2H-SiGe, +3% biaxial strain in (0001), no Poisson relaxation by PBEsol → mean distance to the nearest neighbour 2.432 Å, shortest distance from Ge to its first shell of neighbours 2.432 Å, longest distance from Ge to its first shell of neighbours 2.448 Å
MgB2 (space group P6/mmm), on the lattice of HoB2 by PBE → mean distance to the nearest neighbour 2.154 Å, mean distance from the Mg site to its 12 nearest neighbours 2.696 Å